Calculated properties

compound  theory  remark  thermochemical reaction threshold ΔE(0 K) [eV]
MoCl$_{4}$⁺ formation from gas-phase MoSCl$_{4}$ (e⁻ + MoSCl$_{4}$ → MoCl$_{4}$⁺ + S + 2e⁻)  PBE0-D3(BJ)//ωB97X-D3(BJ)  not checked against measurements  11.51